Calculated properties

formula & space group & method & result \\
\hline
EuBi2 & Cmcm & r²SCAN+rVV10 & average Bader charge of Eu 1.25 e; average Bader charge of Bi -0.63 e \\
Ca2Ag3GaAl4 & P-4m2 & r2SCAN meta-GGA & average Bader charge of Ca 1.41 e; average Bader charge of Ag -1.85 e; average Bader charge of Ga -1.07 e; average Bader charge of Al 0.95 e \\
Hf6Ga2B & P-62m & r2SCAN meta-GGA & average Bader charge of Hf 0.90 e; average Bader charge of Ga -1.63 e; average Bader charge of B -2.12 e \\
Ba6NSe2I3 & C2/m & r²SCAN+rVV10 & average Bader charge of Ba 1.27 e; average Bader charge of N -1.93 e; average Bader charge of Se -1.52 e; average Bader charge of I -0.87 e \\
Li4Pr3Ge4 & Immm & r2SCAN meta-GGA & average Bader charge of Li 0.84 e; average Bader charge of Pr 1.41 e; average Bader charge of Ge -1.90 e \\
Ac2BiN & P4/nmm & r²SCAN+rVV10 & average Bader charge of Ac 1.83 e; average Bader charge of Bi -1.75 e; average Bader charge of N -1.91 e \\
Ca3Ru2Ge4 & C2/m & r2SCAN meta-GGA & average Bader charge of Ca 1.38 e; average Bader charge of Ru -0.79 e; average Bader charge of Ge -0.64 e \\
Sc3Ni2Al & P4/mmm & r2SCAN meta-GGA & average Bader charge of Sc 1.44 e; average Bader charge of Ni -1.57 e; average Bader charge of Al -1.17 e \\